Simulation summary

Q: What does transition-state theory on r²SCAN+rVV10 give for the reaction Ru(cymene)(chd) → Ru(chd)* + cymene* (Ru(cymene)(chd) = (1,3-cyclohexadiene)(p-cymene)ruthenium) at a full inhibitor layer of acetic acid (bound by AcOH → C2H3O2* + ½ H2; 5.6 per nm²) on clean TiN (100) facet (1.78 nm² supercell, gas pressure 10 Pa) (remark: not checked against measurements; a surface atom is drawn up, over an unknown barrier; from a constrained structure, not a true saddle; its electronic state is in doubt; the final products' energy is unknown; the inhibitors move aside, over an unknown barrier; with estimated vibrations)?
A: The log10 of the net rate per site in s⁻¹, ignoring competing reactions (150 °C) is -68.0, the log10 of the net rate per site in s⁻¹, ignoring competing reactions (250 °C) is -55.5 and the log10 of the net rate per site in s⁻¹, ignoring competing reactions (350 °C) is -46.9.